DFT results

| compound | case | functional | remark | result |
|---|---|---|---|---|
| Mo(C6H6)2/SiHCl3/H2 thermal ALD of MoSi2 (dosed in that order) on Si-terminated t-MoSi2(112) (t = tetragonal) | doses: 10 Pa for 2 s then 100 Pa for 10 s then 100 Pa for 10 s, with 5 s purges | a mean-field microkinetic model on r2SCAN+rVV10//rev-vdW-DF2 (worse than guessing on published processes) | this model missed its lab check; the model has no sink for the precursor's carbon, so any that stays limits growth; some by-products' volatility is assumed; no growth of MoSi2; that may be false, as this functional puts deposition too far uphill; the lack of growth may be false, as a ligand can't leave in the model | net Mo growth per cycle (100 °C) 0.00 atoms/nm²; net Si growth per cycle (100 °C) 0.00 atoms/nm² |
| Mo growth on Mo(110) by thermal ALD, half-cycle A: MoOCl4, half-cycle B: B2H6 | doses: 10 Pa for 2 s then 100 Pa for 10 s, with 5 s purges | a mean-field microkinetic model on optB88-vdW//rev-vdW-DF2 (worse than guessing on published processes) | this model missed its lab check; saturation is unsure, as dense layers rebuild the surface; no growth of Mo, with solid B2O3 favoured; that may be false, as this functional puts deposition too far uphill; not yet steady | net Mo growth per cycle (100 °C) 0.00 atoms/nm² |
| thermally activated (plasma-free) ALD of Mo3Si on Mo3Si(110) with Si termination, exposures in the order Mo(PF3)6, SiCl4, H2 | doses: 10 Pa for 2 s then 100 Pa for 10 s then 100 Pa for 10 s, with 5 s purges | a mean-field microkinetic model on rev-vdW-DF2 (worse than guessing on published processes) | this model missed its lab check; no growth of Mo3Si; that may be false, as this functional puts deposition too far uphill; not yet steady | net Mo growth per cycle (100 °C) 0.00 atoms/nm²; net Si growth per cycle (100 °C) 0.00 atoms/nm² |